Formula	Symmetry	Case	Functional	Remark	Result
FeAl6Si2	P-62m, no. 189	-	LDA	doubtful: it includes the strain energy of another functional's geometry	enthalpy of formation -0.2 eV/atom
Sr2CaAg2	P4/mbm, no. 127	neutral native Ag interstitial (Ag(i)), 30-site supercell, all Δμ = 0 relative to the elemental phases	SevenNet-0 (machine-learned potential)	-	energy of formation 0.2 eV
Hf2Zr2SSe7	P3m1, no. 156	-	HSE06+D3(BJ)	-	calculated max. energy gap near EF 1.055 eV; calculated occupied-unoccupied gap 1.055 eV
β-yttrium disilicate	-	Pb on the Si site (PbSi), 1/6 substitution	DD-r2SCANH	-	calculated max. energy gap near EF 6.567 eV; calculated occupied-unoccupied gap 6.567 eV